Within r2SCAN+rVV10, polar orthorhombic (Pca21) Hf0.5Zr0.5O2 with Ge on 3.12% of the cation sites and uncompensated vacancies on 3.12% of the O sites (stress-free, one quasi-random Zr16Hf15GeO62 cell) is found to have a volume per cation site of 33.58 Å³ and a mean polar displacement of the anions from their fluorite sites of 0.262 Å.

Bis(ethylcyclopentadienyl)ruthenium adsorbed on a full inhibitor layer of 1,2,4-triazole (bound by triazole → C2H3N3*; 3.8 per nm²) on clean Ru(0001) surface (1.57 nm² periodic slab model) was studied in rev-vdW-DF2//r2SCAN+rVV10 (remark: not checked against measurements), where its molecular adsorption energy (negative if bound) equals -0.71 eV.

the gas-phase reaction SiH4 + NH3 → SiH3(NH2) + H2 was studied in CCSD(T)//PBE0-D3(BJ) (remark: not checked against measurements; the barrier from the reactants' complex may be much higher), where its activation enthalpy at 298 K (one step, from separated reactants) equals 181.3 kJ/mol.

a substrate-free Hf0.5Zr0.5O2 film 5 cation layers thick, cut parallel to the (-111) plane of the monoclinic P21/c crystal (Hf/Zr alternating plane by plane, after adsorption of 4 H2O per side per 44 Å² cell) was studied in r2SCAN+rVV10 (remark: not checked against measurements; some molecules are loosely bound and turn easily; sensitive to the arrangement of H), where its change from the bulk in the spacing between cation layers 1 and 2 (counted from the face with the higher vacuum level) equals -0.2 %, its change from the bulk in the spacing between cation layers 2 and 3 (counted from the face with the higher vacuum level) equals 0.1 %, its change from the bulk in the spacing between cation layers 3 and 4 (counted from the face with the higher vacuum level) equals 0.1 % and its change from the bulk in the spacing between cation layers 4 and 5 (counted from the face with the higher vacuum level) equals -0.2 %.

An Ag-for-Si substitution (Ag_Si) in α-quartz silica (space group No. 154) (charge -2, spin 1/2, about C2 symmetry, nucleus: Si with 4 O at 1.55 to 1.66 Å, 3.34 Å from the atom with the most spin, mean of 2 alike) was studied in PBEsol on HSE06 geometries, where its net spin on the atom (in its Voronoi cell) equals 0.005 electrons.

Within rev-vdW-DF2 on r2SCAN+rVV10 geometries, the reaction P=O + NH3 → P(NH2)-OH of one molecule with one P=O bond in BPSG with an atomic ratio B:P:Si = 3:2:14 (modeled as Si28B6P4O75) (avg. over 3 typical bond sites) (remark: the same calculation in r2SCAN+rVV10 missed its lab check on reaction energies; the glass is a bond-switching model) is found to have a reaction energy (from the free gas and the empty glass, negative if favourable) of 0.73 eV.

Within ωB97M-V//ωB97X-D3(BJ), the gas-phase dissociation InH2F → InHF + H (remark: not checked against measurements) is found to have a bond dissociation energy at 0 K of 2.96 eV.

Within LAK on r2SCAN geometries, an O atom (bonded to 1 In, 1 Ga and 1 Zn at 1.87 to 2.10 Å) in reduced-density amorphous InGaZnO4 (ρ = 5.24 g cm⁻³) (undefected host, quenched structure no. 1) (remark: such values missed their lab check; a learned potential made the glass) is found to have a quadrupole coupling C_Q of ¹⁷O of 4.49 MHz.

An O atom (bonded to 1 In and 3 Zn; 3.42 Å from the defect) at an O vacancy holding two H (charge 0; as two H on metals; the missing O was bonded to 4 In; nearest metals In at 2.3 Å, In at 2.6 Å, In at 2.6 Å, In at 2.8 Å and Zn at 3.0 Å) in amorphous indium-zinc oxide (1:2 In:Zn) was studied in r²SCAN (remark: such values missed their lab check; a learned potential made the glass), where its quadrupole coupling C_Q of ¹⁷O equals 1.76 MHz and its field-gradient asymmetry η equals 0.59.

the aqueous cleavage of the Si-Si bond of SiF3-SiH3 (a cluster model of silicon) by OH⁻ (3 further explicit waters, etchant at 1 mol/L, associative path) was studied in DLPNO-CCSD(T)/CBS//B3LYP-D4 plus ωB97M-V/SMD solvation (remark: this method missed its lab check), where its Gibbs energy barrier at 25 °C (largest rise from the reactants or any minimum reached first) equals 76.0 kJ/mol and its log10 of the Eyring rate per bond in s⁻¹ (25 °C, 1 mol/L of etchant) equals -0.5.

the gas-phase dissociative electron attachment e⁻ + MoCpCl → MoCp + Cl⁻ was studied in r2SCAN-D4//ωB97X-D3(BJ) (remark: not checked against measurements), where its thermochemical threshold energy at 0 K equals 1.70 eV.

Within optB86b-vdW, a 3-layer stack of BN in Ab Bc Ab stacking (sites lettered from the bottom, anions in capitals) (remark: not checked against measurements) is found to have a valence band maximum relative to the vacuum above of -5.999 eV and a conduction band minimum relative to the vacuum above of -1.643 eV.

the gas-phase dissociation SbH2(NH2) → SbH(NH2) + H was studied in CCSD(T)//ωB97X-D3(BJ) (remark: not checked against measurements), where its bond dissociation energy at 0 K equals 2.70 eV.

antipolar orthorhombic (Pbca) ZrO2 with Te on 3.12% of the cation sites (stress-free, one quasi-random Zr31TeO64 cell) was studied in HSE06 on r2SCAN+rVV10 geometries (remark: not checked against measurements), where its theoretical band gap (counting any defect levels) equals 4.25 eV.

Within r²SCAN, a Ge-for-N substitution (Ge_N) in hexagonal gallium nitride (total magnetic moment 2 μB for q = +1 and 1 μB for q = 0) (remark: such barriers missed their lab check, and real ones can be far lower) is found to have a Marcus capture barrier (electron capture at charge +1) of 0.59 eV and a Marcus capture barrier (hole capture at charge 0) of 0.06 eV.

Within RPBE-D3//r2SCAN+rVV10, AlMe2Cl adsorbed on hydroxylated monoclinic ZrO2(-111), with 2.3 terminal OH, 2.3 bridging OH and 2.3 H2O per nm² (coverage 0.75 × 10¹⁴ cm⁻², molecular state) (remark: not checked against measurements; counts from the monomer, though the vapour can be largely dimers; a bond of the surface opens) is found to have an adsorption energy (negative if bound) of -1.83 eV.

titanium-doped ZrO2, monoclinic P21/c polymorph, 18.8% cation-site doping (fully relaxed, single Zr26Ti6O64 SQS) was studied in LDA (remark: not checked against measurements), where its mean optical permittivity equals 5.66.

SbH⁻ formation by electron attachment to gas-phase SbHBr with loss of a neutral bromine atom was studied in B2GP-PLYP-D3(BJ)//ωB97X-D3(BJ) (remark: not checked against measurements), where its thermochemical threshold energy at 0 K equals 1.44 eV.

Within LDA, antipolar Pbca ZrO2 doped with 6.25 cat.% Ge that successively fills adjacent cation planes perpendicular to the b axis of the polar phase (unstrained Zr30Ge2O64 supercell) (remark: not checked against measurements) is found to have an energy relative to the polar Pca21 phase of 3.5 meV per formula unit.

The reaction H2(g) + Cl* → H* + HCl(g) (exchange with a surface group; the two bonds swap partners) at a surface Ge atom on chlorine-covered germanium (001) 2×1 surface (2.56 nm² simulation cell) was studied in HSE06-D3(BJ)//r2SCAN+rVV10 (remark: not checked against measurements), where its adsorption energy before reaction (negative if bound) equals -0.05 eV, its reaction energy (from the separated reactants to the separated products) equals 0.52 eV, its reaction energy (from the separated reactants to the adsorbed products, before desorption) equals 0.39 eV and its desorption energy of the gaseous product equals 0.13 eV.

Within r2SCAN-D4//ωB97X-D3(BJ), electron-impact ion-pair formation from gas-phase POI giving PO⁺ and I⁻ (remark: not checked against measurements) is found to have a thermochemical threshold energy at 0 K of 8.08 eV.

the reaction Al(CH3)2ClF(a) → Al(CH3)2Cl(a) + F(a) on Al-terminated γ-TiAl(110) was studied in RPBE//rev-vdW-DF2 (remark: this method puts whole depositions too far uphill), where its reaction energy (each species adsorbed separately) equals 0.66 eV.

The reaction MeSH → CH3S* + H* (by C-H scission; MeSH = methanethiol) on clean Cu(111) surface (0.88 nm² periodic slab model) was studied in r2SCAN+rVV10, where its C-H distance at the transition state (a bond that the reaction breaks) equals 1.68 Å and its lower bound on the transition state's imaginary frequency equals 1004 cm-1.

Within a collision-limit estimate on ωB97M(2)//PBE0-D3(BJ), the gas-phase reaction [Lu(NH2)3]2 → 2 Lu(NH2)3 (remark: not checked against measurements) is found to have a log10 of an upper bound on the high-pressure rate constant in s⁻¹ (200 °C) of -12.5, a log10 of an upper bound on the high-pressure rate constant in s⁻¹ (300 °C) of -6.8 and a log10 of an upper bound on the high-pressure rate constant in s⁻¹ (400 °C) of -2.8.